{"compound": "MgGeO3", "space_group": "R3", "system": "R3 order with 88% unlike pairs", "method": "AM05", "remark": "doubtful: it includes the strain energy of another functional's geometry", "energy relative to the R-3 ordering with 25% unlike pairs [meV per atom]": 69.64}
{"compound": "ZnTiO3", "space_group": "R-3", "system": "R-3 order with 38% unlike pairs", "method": "MS-PBEl", "remark": "doubtful: it includes the strain energy of another functional's geometry", "energy relative to the R-3 ordering with 25% unlike pairs [meV per atom]": 32.83}
{"compound": "magnesium titanate", "space_group": "R32", "system": "R32 ordered phase, 12% dissimilar pairs", "method": "hybrid DFT (HSE06)", "energy relative to the R-3 ordering with 25% unlike pairs [meV per atom]": 188.4}
{"compound": "NiGeO3", "space_group": "R32", "system": "R32 ordered phase, 88% dissimilar pairs", "method": "Hartree-Fock", "remark": "not the ground state; doubtful: it includes the strain energy of another functional's geometry", "energy relative to the R-3 ordering with 25% unlike pairs [meV per atom]": 120.8}
{"compound": "cadmium metastannate", "space_group": "R32", "system": "R3 ordered phase, 75% dissimilar pairs", "method": "DFT-LDA", "remark": "doubtful: it includes the strain energy of another functional's geometry", "energy relative to the R-3 ordering with 25% unlike pairs [meV per atom]": 38.38}
{"compound": "NiTiO3", "space_group": "R32", "system": "R32 order with 75% unlike pairs", "method": "rigid-ion Morse (force field)", "energy relative to the R-3 ordering with 25% unlike pairs [meV per atom]": 1.668}